r²SCAN run on tetragonal BeNH (P4/nmm) finished: formation energy = -0.9 eV per atom